Simulation summary

We ran MS-PBEl on Ba2SnSTe2Se [Immm] and found that its average volume per atom is 35 Å3/atom.
We ran DFT-r2SCAN on Pb7S2SeTe4 [R3m] and found that its computed VBM–CBM gap is 0.8 eV.
We ran DFT-r2SCAN on orpiment (arsenic trisulfide) and found that its computed direct band gap is 2.391 eV. Experimentally, As2S3 (phase not stated) has a smallest direct gap of 2.9 eV (single crystal, 10 K, strong direct-transition edge, optical absorption).
We ran DFT-PBEsol on CoPt7 [Fm-3m] (+2% (001) biaxial strain, out-of-plane dimension fixed) (remark: doubtful) and found that its magnetic moment is 0.5 μ_B/atom.
When PdO2F2 [P-1] ((100) in-plane biaxial strain of +2.4%) is calculated with HSE06+D3(BJ), the computed direct band gap is 2.129 eV.
When Ga5Al3TeSe7 [P3m1] (6 GPa) is calculated with r2SCAN+D3(BJ), the directionally averaged hole effective mass (harmonic mean) is 0.278 m_0.
When TaNbAs2 [Imm2] ((001) in-plane biaxial strain of +2.4%) is calculated with B1WC (remark: doubtful: the k-points may have missed a band edge, or a crossing of bands), the computed VBM–CBM gap is 0.3 eV.
When LaCoNiGa5 [C2/c] is calculated with SevenNet-0 (machine-learned potential), the ΔEf is -0.5 eV atom⁻¹.